We ran DFT (LDA) on Ba₂IrO₄ (I4/mmm, no. 139) and found that its density of states within about 0.2 eV of the Fermi level is 0.538 states/eV per atom. When TaRuCoGa(110) surface (F4̄3m, no. 216) (6.4 Å film) is calculated with DFT-PBEsol, the work function is 4.69 eV. When TiV₂(101̄0) surface (P6₃/mmc, no. 194) (8.7 Å film) is calculated with DFT-HSE06, the calculated band gap is 0.00 eV. When Tl₂SeCl₂Br₄ (I4/m, no. 87) is calculated with OFR2, the calculated widest gap near the Fermi level is 1.762 eV and the calculated gap between filled and empty levels is 1.762 eV. When Cs2CuAgCrTe4 (Cm) is calculated with HSE12s, the calculated band gap is 0.00 eV. When a (001) film of BiF2Cl (about 14 Å thick (on the ordered crystal's own axes)) is calculated with DFT-r2SCAN, the calculated smallest direct gap is 4.060 eV. When a neutral C-on-Si antisite (site 1 of 2) in NbTi2Si2C5 (P3m1) (30-atom cell) is calculated with vdW-DF2, the density of states within about 0.4 eV of the Fermi level is 0.295 states/eV per atom. Measurements on bulk MgTiO3 (R-3) find a band gap of 3.7 eV (298 K). When MgTiO₃(010) surface (P1̄, no. 2) (9.7 Å film) is calculated with sX-LDA, the calculated smallest direct gap is 4.896 eV. When NbSn₂Te₂S₂Se₂ (Cm, no. 8) is calculated with r²SCAN+D3(BJ), the density of states within about 0.4 eV of the Fermi level is 0.295 states/eV per atom and the energy of mixing from NbSn2S4Se2 and NbSn2Te4Se2 in the C2/m structure is 2.539 meV/atom. We ran DFT-PBEsol on PtPdSi₂(010) surface (Pmc2₁, no. 26) (12.0 Å film) and found that its work function is 4.82 eV. We ran DFT-r2SCAN on Hf₂RuZn(110) surface (P4/mmm, no. 123) (11.4 Å film) and found that its mean distance to the nearest neighbour is 2.748 Å, its distance between the film's outermost nuclei is 9.231 Å and its shortest distance between two atoms is 2.640 Å. We ran DD-RSH-CAM on Al5As4Sb (Imm2) and found that its calculated band gap is 1.56 eV. We ran DFT-HSE06 on Ba₃Ga₂Ge₂(010) surface (Immm, no. 71) (12.4 Å film) and found that its density of states within about 0.2 eV of the Fermi level is 0.431 states/eV per atom. When Ir₂PdNi(112̄0) surface (R3̄m, no. 166) (5.4 Å film) is calculated with MACE-MPA-0 (machine-learned potential), the surface energy is 2.31 J/m². When Nb2Sn4S6Se5Cl (Cm) (close pair) is calculated with DFT (LDA) (remark: doubtful: the average over energy may be far from the value at the Fermi level itself, and can even change the other way), the density of states within about 0.4 eV of the Fermi level is 0.199 states/eV per atom. When Sr₂Ni₂Sn₂N(010) surface (C2/m, no. 12) (6.2 Å film) is calculated with DFT-HSE06 (remark: doubtful: it includes the strain energy of another functional's geometry), the surface energy is 0.96 J/m². We ran DFT-HSE06 on Ca₄Au₃Sb (I4/mmm, no. 139) and found that its density of states within about 0.4 eV of the Fermi level is 0.381 states/eV per atom. We ran DFT-r2SCAN on ilmenite NiTiO₃(112̄0) surface (7.5 Å film) (remark: not the ground state) and found that its largest spin moment on one atom is 1.662 μB. When Ge substituting for Si (site 4 of 4) in ZrTiPd2Si4 (Pm) (12.5% Ge) is calculated with r²SCAN+rVV10, the density of states within about 0.4 eV of the Fermi level is 0.412 states/eV per atom. When the point defect Ga_{Ge} in GeSi₄C₄Sn (Cm, no. 8) (1 in 5) is calculated with DFT (LDA), the density of states within about 0.4 eV of the Fermi level is 0.095 states/eV per atom. When TiGaAl(001) surface (I4₁/amd, no. 141) (18.0 Å film) is calculated with DFT-HSE06, the density of states within about 0.2 eV of the Fermi level is 0.323 states/eV per atom. We ran r²SCAN-L on the neutral point defect Alᵢ in Ti₂AlSn (P4/mmm, no. 123) (32-atom cell, from the pure elements) (remark: doubtful: it includes the strain energy of another functional's geometry) and found that its formation energy is 3.20 eV. We ran DFT-PBEsol on NaCl-type NpTe(110) surface (4.3 Å film) and found that its surface energy is 0.91 J/m². We ran SCAN+rVV10 on MgCd₇Se₄Te₄ (Cm, no. 8) (close pair) (remark: doubtful: it includes the strain energy of another functional's geometry) and found that its interaction energy of the pair (negative for attraction) is -0.264 eV. We ran DFT-HSE06 on the neutral point defect Se_{Sn} (next to 5 S and 1 Se) in W₂Sn₂S₇Se (Cm, no. 8) (36-atom cell) and found that its density of states within about 0.4 eV of the Fermi level is 0.199 states/eV per atom. When Pt₈Pd (I4/mmm, no. 139) is calculated with PET-MAD-S 1.6 (machine-learned potential), the elastic constant C44 is 37.97 GPa, the Poisson's ratio (Hill average) is 0.429, the longitudinal speed of sound in a polycrystal is 3.547 km/s, the transverse speed of sound in a polycrystal is 1.248 km/s and the elastic Debye temperature is 169.9 K. We ran MS0 on the point defect Pb_{Al} in AlB₂As₃ (I4̄m2, no. 119) (1 in 9) and found that its calculated widest gap near the Fermi level is 0.587 eV and its calculated gap between filled and empty levels is 0.000 eV. When the neutral point defect Fᵢ in Bi₂Sb₂SeTe₅ (C2/m, no. 12) (30-atom cell) is calculated with rVV10, the largest shift of a host atom is 0.638 Å. When a two-dimensional (2D) nanosheet of PuBr3-type NdBr₃ (2 layers) is calculated with HSE06+D3(BJ), the net magnetic moment is 0.75 μB per atom. We ran DFT-PBEsol on the neutral point defect Pt_{V} (site 2 of 2) in V₂Ir₃Pt₃ (P6̄m2, no. 187) (24-atom cell, from the pure elements) and found that its formation energy is 2.52 eV. We ran DFT-HSE06 on Pb₂SnSeTe₂(112̄0) surface (P3m1, no. 156) (8.9 Å film) and found that its electron affinity is 3.56 eV. We ran DFT-r2SCAN on RuIr(110) surface (I4₁/amd, no. 141) (6.7 Å film) and found that its calculated band gap is 0.00 eV.